α-Al2O3, oxygen-site vacancy, charge -1, spin 1/2, about C1 symmetry, nucleus: Al with 5 O at 1.89 to 2.04 Å, with the most spin; HSE06 (remark: this charge is never the stable one; the isotropic part lacks core polarization); principal ²⁷Al hyperfine value (smallest in size): 707 MHz; principal ²⁷Al hyperfine value (middle in size): 708 MHz; principal ²⁷Al hyperfine value (largest in size): 773 MHz